{"formula": "V2ZrHfAs2", "sg": "I4mm", "xc": "r²SCAN", "mean ε2 over 800–2500 nm (interband only, no Drude term)": 31}
{"formula": "Al2InGe2", "sg": "P-3m1", "xc": "r²SCAN", "mean net atomic charge of In from Bader analysis [e]": 0.56, "mean net atomic charge of Al from Bader analysis [e]": 1.63, "mean net atomic charge of Ge from Bader analysis [e]": -1.92}
{"formula": "IrLiB", "sg": "Fddd", "xc": "r²SCAN", "density of states at the Fermi level with spin-orbit coupling [per eV per atom]": 0.09, "cohesive energy including spin-orbit coupling [eV atom⁻¹]": 5.28}
{"formula": "La2CuAl3", "sg": "P63/mmc", "xc": "r²SCAN", "unscreened Drude plasma energy [eV]": 3.34, "unscreened plasma energy (minimum over polarisation directions) [eV]": 2.91, "lowest volume plasmon energy Ep [eV]": 12.74, "localized surface plasmon resonance quality factor −ε1/ε2 at 633 nm": 0.09, "solar absorptance of an opaque sample [%]": 37, "daylight transmittance of a 10 nm film [%]": 15}